baddeleyite-type HfO$_{2}$, vacancy-H pair (Vac$_{O}$–H$_{i}$) by PBE0 -> E$_{b}$ (Vac$_{O}^{+2}$ + H$_{i}^{+1}$ ⇌ (Vac$_{O}$-H$_{i}$)$^{+3}$, energy cost of separating the pair) -0.25 eV, E$_{b}$ (Vac$_{O}^{0}$ + H$_{i}^{-1}$ ⇌ (Vac$_{O}$-H$_{i}$)$^{-1}$, energy cost of separating the pair) 0.75 eV, E$_{b}$ (Vac$_{O}^{-1}$ + H$_{i}^{-1}$ ⇌ (Vac$_{O}$-H$_{i}$)$^{-2}$, energy cost of separating the pair) 0.63 eV
monoclinic HfZrO$_{4}$ [#7], La-W pair (La$_{Hf}$–W$_{Hf}$), long-range-ordered alloy by PBE0 -> E$_{b}$ (La$_{Hf}^{0}$ + W$_{Hf}^{+2}$ ⇌ (La$_{Hf}$-W$_{Hf}$)$^{+2}$, energy cost of separating the pair) 0.26 eV, E$_{b}$ (La$_{Hf}^{-1}$ + W$_{Hf}^{+2}$ ⇌ (La$_{Hf}$-W$_{Hf}$)$^{+1}$, energy cost of separating the pair) 0.51 eV, E$_{b}$ (La$_{Hf}^{-1}$ + W$_{Hf}^{+1}$ ⇌ (La$_{Hf}$-W$_{Hf}$)$^{0}$, energy cost of separating the pair) 0.32 eV, E$_{b}$ (La$_{Hf}^{-1}$ + W$_{Hf}^{0}$ ⇌ (La$_{Hf}$-W$_{Hf}$)$^{-1}$, energy cost of separating the pair) 0.06 eV, E$_{b}$ (La$_{Hf}^{-1}$ + W$_{Hf}^{-1}$ ⇌ (La$_{Hf}$-W$_{Hf}$)$^{-2}$, energy cost of separating the pair) 0.00 eV
baddeleyite (ZrO$_{2}$), C-Ta pair (C$_{O}$–Ta$_{Zr}$) by HSE -> E$_{b}$ (E$_{F}$ at midgap, energy cost of separating the pair) -0.13 eV, E$_{b}$ (E$_{F}$ at the CBM, energy cost of separating the pair) 0.41 eV, E$_{b}$ (neutral pair from neutral constituents, energy cost of separating the pair) 2.37 eV
theta-Al2O3 [C2/m], N on O's site next to a vacancy of Al by HSE (remark: N_O–v_Al(-4) may not be converged; N_O–v_Al can rearrange into a lower defect; v_Al(-3) may not be converged) -> E$_{b}$ (E$_{F}$ at the CBM, energy cost of separating the pair) -1.31 eV
fluorite CaF$_{2}$, La-Na pair (La$_{Ca}$–Na$_{Ca}$) by r²SCAN (remark: the host may rearrange around La_Ca–Na_Ca(-2); the host may rearrange around La_Ca(-1)) -> E$_{b}$ (La$_{Ca}^{-1}$ + Na$_{Ca}^{-1}$ ⇌ (La$_{Ca}$-Na$_{Ca}$)$^{-2}$, energy cost of separating the pair) -0.24 eV
hexagonal La$_{2}$O$_{3}$ [#164], N-N pair (N$_{O}$–N$_{O}$) by r²SCAN (remark: the host may rearrange around N_O–N_O(+8); N_O–N_O(+8) may not be converged; N_O(+4) may not be converged; a level of N_O–N_O may be missing) -> E$_{b}$ (N$_{O}^{+4}$ + N$_{O}^{+4}$ ⇌ (N$_{O}$-N$_{O}$)$^{+8}$, energy cost of separating the pair) -1.21 eV
β-Si3N4 [P63/m], O on N's site next to interstitial H by PBE0 (remark: the host may rearrange around O_N–H_i(-4); some electrons of O_N–H_i(-4) may be the host's own; O_N–H_i(-4) may not be converged; the host may rearrange around O_N(-3); some electrons of O_N(-3) may be the host's own) -> E$_{b}$ (O$_{N}^{-3}$ + H$_{i}^{-1}$ ⇌ (O$_{N}$-H$_{i}$)$^{-4}$, energy cost of separating the pair) -0.63 eV
wurtzite GaN [#186], C-vacancy pair (C$_{N}$–Vac$_{N}$) by r²SCAN -> E$_{b}$ (C$_{N}^{0}$ + Vac$_{N}^{+2}$ ⇌ (C$_{N}$-Vac$_{N}$)$^{+2}$, energy cost of separating the pair) 1.02 eV, E$_{b}$ (C$_{N}^{-1}$ + Vac$_{N}^{+1}$ ⇌ (C$_{N}$-Vac$_{N}$)$^{0}$, energy cost of separating the pair) 0.63 eV
diamond cubic Si [Fd-3m], Te on Si's site next to interstitial C by HSE (remark: the host may rearrange around Te_Si–C_i(0)) -> E$_{b}$ (E$_{F}$ at the CBM, energy cost of separating the pair) 1.52 eV, E$_{b}$ (neutral pair from neutral constituents, energy cost of separating the pair) 1.65 eV
monoclinic Ga$_{2}$O$_{3}$, Sn-vacancy pair (Sn$_{Ga}$–Vac$_{Ga}$) by HSE (remark: Sn_Ga–v_Ga can rearrange into a lower defect; v_Ga can rearrange into a lower defect) -> E$_{b}$ (Sn$_{Ga}^{+1}$ + Vac$_{Ga}^{-1}$ ⇌ (Sn$_{Ga}$-Vac$_{Ga}$)$^{0}$, energy cost of separating the pair) 0.84 eV, E$_{b}$ (Sn$_{Ga}^{+1}$ + Vac$_{Ga}^{-3}$ ⇌ (Sn$_{Ga}$-Vac$_{Ga}$)$^{-2}$, energy cost of separating the pair) 1.54 eV
alpha-quartz SiO$_{2}$, C-vacancy pair (C$_{O}$–Vac$_{O}$) by PBE0 (remark: C_O–v_O(+1) has rearranged away from the named sites) -> E$_{b}$ (C$_{O}^{+1}$ + Vac$_{O}^{0}$ ⇌ (C$_{O}$-Vac$_{O}$)$^{+1}$, energy cost of separating the pair) 3.04 eV
zinc-blende SiGe, C-H pair (C$_{Si}$–H$_{i}$), long-range-ordered alloy by HSE (remark: C_Si–H_i(-1) can rearrange into a lower defect; C_Si–H_i can rearrange into a lower defect; C_Si(0) can rearrange into a lower defect) -> E$_{b}$ (E$_{F}$ at the CBM, energy cost of separating the pair) 0.82 eV